Computed values

## YNi2CuGa4 [R-3m], (10-10) surface, 3.5 Å film
r²SCAN results
average DOS within approximately ±0.2 eV of the Fermi level: 0.581 states/eV per atom

## Ga8P3As5 [R3m], neutral missing phosphorus atom (site 2 of 3), 48-atom supercell, referenced to the pure elements
r²SCAN results
energy of formation: 3.77 eV

## MoTlOI4 [C2]
HSE results
remark: not the ground state
net magnetization: 0.14 Bohr magnetons per atom

## Pt4CoFe3 [P4/mmm]
WC results
net magnetization: 1.54 Bohr magnetons per atom